Calculated properties

CuUSb2(101) slab (P4/nmm, no. 129), 3.9 Å thick film by SevenNet-l3i5 (machine-learned potential) => surface energy 0.78 J/m2
ZrCuSn (P-6m2), (11-20) surface, 8.8 Å film by HISS (remark: doubtful: it includes the strain energy of another functional's geometry) => surface energy 1.61 J/m2
PtLa2As(110) slab (Cmcm, no. 63), 8.1 Å thick film by WC (remark: doubtful: it includes the strain energy of another functional's geometry) => surface energy 1.25 J/m2
Tb2Mo3Si4 (P21/c), (010) surface, 3.4 Å film by GGA-PBEsol => surface energy 2.15 J/m2
Mo2W4C3(010) slab (Cm, no. 8), 4.5 Å thick film by MACE-MPA-0 (machine-learned potential) => surface energy 3.14 J/m2
Hf3TiP4 (P3m1), (11-20) surface, 3.6 Å film by HSE (remark: doubtful: it includes the strain energy of another functional's geometry) => surface energy 1.33 J/m2
MoTi2(001) slab (I4/mmm, no. 139), 9.4 Å thick film by GGA-PBEsol => surface energy 1.60 J/m2
Ga2Ni2Ca(100) slab (I4/mmm, no. 139), 8.1 Å thick film by LDA (remark: doubtful: it includes the strain energy of another functional's geometry) => surface energy 1.36 J/m2
CrP2 (chromium diphosphide) (C2/m, no. 12), (100) facet, 10.6 Å thick film by LDA (remark: doubtful: it includes the strain energy of another functional's geometry) => surface energy 1.82 J/m2
Hg (P63/mmc), (10-10) surface, 11.0 Å film by MACE-MPA-0 (machine-learned potential) => surface energy 0.08 J/m2
SnNiSc(100) slab (Pnma, no. 62), 9.9 Å thick film by GAM (remark: doubtful: it includes the strain energy of another functional's geometry) => surface energy 1.61 J/m2
Al4Rh3(10-11) slab (R-3m, no. 166), 10.7 Å thick film by SevenNet-l3i5 (machine-learned potential) => surface energy 1.70 J/m2
BaScAuSe3 (P21/m), (010) surface, 10.2 Å film by r2SCAN+SOC (remark: doubtful: it includes the strain energy of another functional's geometry) => surface energy 0.49 J/m2
Cu2LiKBr4(001) slab (I222, no. 23), 8.3 Å thick film by PET-MAD-S 1.6 (machine-learned potential) => surface energy 0.10 J/m2
CuYS2(11-20) slab (P3m1, no. 156), 5.8 Å thick film by vdW-DF-cx (remark: doubtful: it includes the strain energy of another functional's geometry) => surface energy 0.98 J/m2
Ta4C2SbAs(11-20) slab (P-6m2, no. 187), 6.6 Å thick film by GGA-PBEsol => surface energy 2.36 J/m2